DFT results

Crystal	Space group	Case	Functional	Volume [Å³ per atom]
Fe3Ir2Ni5	P3m1, trigonal	-	DFT (PBEsol)	11.6
Co3Fe8Ni3Pt2	Amm2, orthorhombic	+1.6% (100) biaxial strain	PET-OMat-S (machine-learned potential)	12.3